Task: estimate the r²SCAN on HSE06 geometries result for Mg on C's site in C in Fd-3m (charge +1, spin 3/2, about Td symmetry).
Answer: N↑ − N↓ summed over all C atoms 2.82 electrons and N↑ − N↓ summed over all Mg atoms 0.18 electrons

Q: What does HSE06 give for a missing C atom (v_C) in 4H-carborundum (4H host, nearly Cs-symmetric S = 1/2 center at the carbon k site, net charge +1)?
A: The N↑ − N↓ summed over all C atoms is 0.27 electrons and the N↑ − N↓ summed over all Si atoms is 0.73 electrons.

Q: What does HSE06 give for the vacancy-C pair (v_O–C_N) in Si2N2O (disilicon dinitride oxide) in Cmc2_1 (spin-1/2 center with charge +2 and roughly C1 symmetry)?
A: The N↑ − N↓ summed over all C atoms is 0.80 electrons, the N↑ − N↓ summed over all N atoms is 0.09 electrons, the N↑ − N↓ summed over all O atoms is 0.06 electrons and the N↑ − N↓ summed over all Si atoms is 0.06 electrons.

Task: estimate the DD-PBE0 on HSE06 geometries result for C on Si's site next to interstitial C in diamond cubic Si in Fd-3m (charge -1, spin 1/2, about C2v symmetry).
Answer: N↑ − N↓ summed over all C atoms 0.57 electrons and N↑ − N↓ summed over all Si atoms 0.43 electrons

Task: estimate the DD-PBE0 on HSE06 geometries result for C on Si's site in alpha-quartz SiO2 in P3221 (charge -1, spin 1/2, about C1 symmetry) (remark: this charge is never the stable one).
Answer: N↑ − N↓ summed over all C atoms 0.69 electrons, N↑ − N↓ summed over all O atoms 0.28 electrons and N↑ − N↓ summed over all Si atoms 0.03 electrons

Q: What does r²SCAN on HSE06 geometries give for the C-C pair (C_Si–C_Si) in beta-trisilicon tetranitride in P6_3/m (spin-1/2 center with charge -1 and roughly C1 symmetry) (remark: this charge is never the stable one)?
A: The N↑ − N↓ summed over all C atoms is 0.69 electrons, the N↑ − N↓ summed over all N atoms is 0.19 electrons and the N↑ − N↓ summed over all Si atoms is 0.12 electrons.

Task: estimate the HSE06 result for the vacancy-C pair (v_O–C_O) in monoclinic zirconium oxide in P2_1/c (S = 1/2 center of charge -1 and roughly C1 symmetry, on one O site coordinated by 4 Zr at 2.21 Å on average and another by 3 Zr at 2.09 Å on average).
Answer: N↑ − N↓ summed over all C atoms 0.04 electrons, N↑ − N↓ summed over all O atoms 0.25 electrons and N↑ − N↓ summed over all Zr atoms 0.70 electrons

Q: What does PBEsol on HSE06 geometries give for C on O's site next to F on O's site in monoclinic HfO2 in P21/c (charge +2, spin 1/2, on the O site with 3 Hf at a mean 2.08 Å and the O site with 3 Hf at a mean 2.08 Å, about C1 symmetry)?
A: The N↑ − N↓ summed over all C atoms is 0.67 electrons, the N↑ − N↓ summed over all F atoms is 0.01 electrons, the N↑ − N↓ summed over all Hf atoms is 0.09 electrons and the N↑ − N↓ summed over all O atoms is 0.22 electrons.